First-principles data

one Hf atom filling a single Zr vacancy 1.1 Å beneath the Si-terminated (021) facet of ZrSi2, b > a > c / BEEF-vdW on rescaled rev-vdW-DF2 geometries (remark: the same calculation in rev-vdW-DF2 missed its lab check on pure metals) / substitution energy of Hf for Zr relative to bulk Hf and bulk Zr: 0.26 eV / seg. energy (ref. like site at depth 4.6 Å, negative favors this site): -0.01 eV
InGaZnO4 [P2/m], N on O's site next to Sn on Ga's site, with its cations ordered, on the O site with 2 Ga + 2 Zn neighbours at a mean 2.03 Å, net spin 1 μB at charge +3 and 0 μB at charge +2 / HSE (remark: one charge is never the lowest (negative U); the pair isn't bound at some charges) / ΔQ (+3/+2): 3.20 amu^½ Å / peak atomic displacement for the +3/+2 charge-state pair: 0.25 Å
α-cristobalite SiO2(101) with 2.4 OSiMe3 and 2.4 OH per nm², one impact of a neutral 50 eV Ar atom, incident along the normal, on a line that passes 1.79 Å from H 0.4 Å above the top and 1.19 Å from H 0.1 Å below the top, slab at 0 K / r2SCAN molecular dynamics (remark: one trajectory, not a mean) / r_min(projectile–C) over the trajectory: 2.38 Å / r_min(projectile–H) over the trajectory: 1.68 Å / r_min(projectile–O) over the trajectory: 1.58 Å / r_min(projectile–Si) over the trajectory: 1.52 Å / highest recoil energy among the slab's silicon atoms: 5.40 eV / highest recoil energy among the slab's oxygen atoms: 14.44 eV
4H-SiC, substitutional phosphorus on the silicon site adjacent to substitutional vanadium on the silicon site, 4H polytype, charge +1, spin 1/2, on the quasi-cubic site of Si and the quasi-cubic site of Si, about C1 symmetry, nucleus: Si with 4 C at 1.88 to 1.90 Å, 3.13 Å from the atom with the most spin, mean of 2 alike / DD-PBE0 on HSE06 geometries / Voronoi spin population of the atom: 0.006 electrons
tetragonal GeO2, substitutional yttrium on the germanium site (Y_Ge), net magnetization 1 μB (q = 0), 0 μB (q = -1) / HSE / charge-state transition level (0/-) referenced to the VBM: 0.34 eV / charge-state transition level (0/-) under the CBM: 3.43 eV
β-Ga2O3 [C2/m], Fe on Ga's site next to interstitial H, on the Ga site with 6 O neighbours at a mean 2.00 Å, net spin 5 μB at charge +1 and 4 μB at charge 0, in a metastable form at charge +1 / r²SCAN (remark: the host also self-traps holes; from an extrapolated curve; such barriers missed their lab check, and real ones can be far lower) / Marcus activation energy for hole capture by the defect in charge state 0: 0.85 eV
sapphire (Al2O3), gallium–vacancy defect pair (Ga_Al–Va_O), net magnetization 0 μB (q = 0), 1 μB (q = -1) / r²SCAN (remark: such values missed their lab check) / FWHM at 0 K of the luminescence from hole capture by a centre of charge -1: 0.68 eV
pristine (110) facet of Mo, ordered monolayer of the sulfonic acid C10H5F17O3S (R-SO3H → RSO3* + ½ H2, R = 1H,1H,2H,2H-perfluorodecyl), grafting density 2.86 molecules/nm², 1 per simulation cell / BEEF-vdW on rev-vdW-DF2 geometries (remark: not checked against measurements) / monolayer formation energy per molecule from the uncoated substrate and the vapor (negative values favorable): -2.97 eV / bare-surface work function Φ0: 4.79 eV